r2SCAN+rVV10 predicts that C$_{10}$H$_{22}$O$_{4}$SeSn$_{2}$ in P$\bar{1}$, triclinic has an E$_{exfol}$ of 10.8 meV/Å², an E$_{exf}$ of 21 meV atom⁻¹ and a vacuum level difference between the two sides of the monolayer of 0.10 eV.

r2SCAN meta-GGA predicts that a neutral missing Sr atom in Au1 In1 Sr1 in Pnma, orthorhombic (Sr-rich conditions) has an energy of formation of 2.36 eV.